[rVV10] HgB2C8As8 (P-3m1, No. 164): energy of formation = 1.22 eV/atom
[BLYP] K2SnSeTe (P2_1/m, No. 11) (remark: doubtful: it includes the strain energy of another functional's geometry): energy of formation = -0.90 eV/atom
[DFT-LDA] Cs2KCl3 (P-3m1, No. 164) (remark: doubtful: it includes the strain energy of another functional's geometry): energy of formation = -2.11 eV/atom
[WC] NaZnSb (sodium zinc antimonide) (F-43m, No. 216): energy of formation = -0.15 eV/atom
[HSE06 hybrid DFT] ZrPd6In (P4/mmm, No. 123) (remark: doubtful: it includes the strain energy of another functional's geometry): energy of formation = -0.87 eV/atom
[RPA@r2SCAN] Mo3Cu (Cmmm, No. 65): energy of formation = 0.16 eV/atom
[r2SCAN meta-GGA] TiTaSi4 (F222, No. 22): energy of formation = -0.50 eV/atom
[AM05] Mn2PtNi9 (P-3m1, No. 164) (remark: doubtful: it includes the strain energy of another functional's geometry): energy of formation = -0.06 eV/atom
[PBEsol+D3(BJ)] NaClF6 (R-3, No. 148): energy of formation = -1.22 eV/atom
[DFT (PBEsol)] Ni2ZrTiO6 (R3): energy of formation = -2.18 eV/atom
[r2SCAN meta-GGA] V2Nb2CN (P3m1, No. 156): energy of formation = -0.74 eV/atom
[PBEsol+D3(BJ)] ordered Ba0.5Sr0.5Ca2P2 (C2/m, No. 12) (remark: doubtful: it includes the strain energy of another functional's geometry): energy of formation = -1.15 eV/atom
[HSE06+D3(BJ)] In2Te5 (diindium pentatelluride) (C2/m, No. 12): energy of formation = -0.26 eV/atom; vs expt.: In2Te5 (phase not stated): formation enthalpy = -175.3 kJ/mol, or -0.2596 eV/atom (298.15 K)
[RPA@r2SCAN] CsNbTeO6 (P312, No. 149): energy of formation = -1.95 eV/atom
[DFT-LDA] davemaoite (calcium metasilicate) (Pm-3m, No. 221): energy of formation = -3.34 eV/atom; vs expt.: CaSiO3 (phase not stated): formation enthalpy = -1584 kJ/mol (298 K)
[PET-OMat-S (machine-learned potential)] Cu5In (C2/m, No. 12): energy of formation = 0.03 eV/atom